Calculated properties

| compound | space group | case | functional | remark | net p spin on the atom (in its PAW sphere) [electrons] |
|---|---|---|---|---|---|
| baddeleyite-type HfO₂ | - | pair made of carbon at the oxygen position and sulfur at the oxygen position, charge -1, spin 1/2, on the O site with 4 Hf at a mean 2.20 Å and the O site with 3 Hf at a mean 2.08 Å, about C1 symmetry, nucleus: O with 4 Hf at 2.12 to 2.31 Å, 2.76 Å from the atom with the most spin | HSE06 | this charge is never the stable one | 0.009 |
| theta-Al₂O₃ | - | pair made of magnesium at the aluminum position and magnesium at the aluminum position, charge 0, spin 1, on the Al site with 6 O at a mean 1.93 Å and the Al site with 6 O at a mean 1.93 Å, about Ci symmetry, nucleus: O with 3 Al at 1.76 to 1.89 Å, 2.95 Å from the atom with the most spin, mean of 2 alike | HSE06 | - | 0.025 |
| β-Ga₂O₃ | C2/m | pair made of calcium at the gallium position and chlorine at the oxygen position, charge +2, spin 1, on the Ga site with 4 O at a mean 1.84 Å and the O site with 3 Ga at a mean 1.91 Å, about C1 symmetry, nucleus: O with 2 Ga at 1.89 to 2.00 Å and 1 Ca at 2.18 Å, with the most spin | HSE06 | - | 0.669 |
| rock-salt MgO | - | lithium at the magnesium position, charge 0, spin 1/2, about C4v symmetry, nucleus: O with 6 Mg at 2.08 to 2.14 Å, 2.94 Å from the atom with the most spin, mean of 4 alike | HSE06 | HSE06, which gave the structure, may spread the hole too far | 0.030 |
| rutile SnO₂ | P4₂/mnm | mercury at the tin position, charge -1, spin 1/2, about C2h symmetry, nucleus: O with 3 Sn at 2.05 to 2.08 Å, 4.69 Å from the atom with the most spin, mean of 2 alike | HSE06 | - | 0.015 |
| BN | F-43m | Mg on B's site next to Si on B's site, charge +1, spin 1/2, about Cs symmetry, nucleus: N with 4 B at 1.56 to 1.57 Å, 2.32 Å from the atom with the most spin | HSE06 | - | 0.059 |
| tetragonal HfSiO₄ | I4₁/amd | tin at the hafnium position, charge -1, spin 1/2, about D2d symmetry, nucleus: O with 1 Si at 1.62 Å and 2 Hf at 2.08 to 2.32 Å, 4.59 Å from the atom with the most spin, mean of 4 alike | HSE06 | this charge is never the stable one | 0.006 |
| α-quartz GeO₂ | - | pair made of nitrogen at the oxygen position and yttrium at the germanium position, charge +1, spin 1/2, about C1 symmetry, nucleus: O with 1 N at 1.33 Å and 1 Ge at 1.84 Å, 1.33 Å from the atom with the most spin | HSE06 | a lower, rearranged state exists | 0.219 |
| α-quartz SiO₂ | P3₂21 | pair made of hafnium at the silicon position and an oxygen interstitial, charge +2, spin 1, about C1 symmetry, nucleus: O with 1 Si at 1.62 Å and 1 Hf at 1.93 Å, 2.57 Å from the atom with the most spin | HSE06 | - | 0.026 |
| zircon (ZrSiO₄) | - | pair made of lanthanum at the zirconium position and a vacancy on the oxygen sublattice, charge +2, spin 1/2, about C1 symmetry, nucleus: O with 1 Si at 1.65 Å and 2 Zr at 2.12 to 2.88 Å, with the most spin | HSE06 | the defect's images may have set the spin's place | 0.495 |
| orthorhombic Si₂N₂O | Cmc2₁ | pair made of aluminum at the silicon position and phosphorus at the silicon position, charge -1, spin 1/2, about C1 symmetry, nucleus: O with 1 P at 1.61 Å and 1 Al at 1.78 Å, 1.61 Å from the atom with the most spin | HSE06 | this charge is never the stable one | 0.144 |
| wurtzite GaN | - | pair made of calcium at the gallium position and scandium at the gallium position, charge +1, spin 1, about Cs symmetry, nucleus: N with 3 Ga at 1.96 to 1.99 Å and 1 Ca at 2.25 Å, with the most spin, mean of 2 alike | HSE06 | - | 0.496 |